DFT results

ordered AlP0.25As0.25Sb0.5 (P3m1, trigonal) by PBE → calculated E_g (direct) 0.345 eV
YGaP2 (P3m1, trigonal), on the lattice of InGaP2 by PBE0@PBE → calculated E_g (direct) 2.737 eV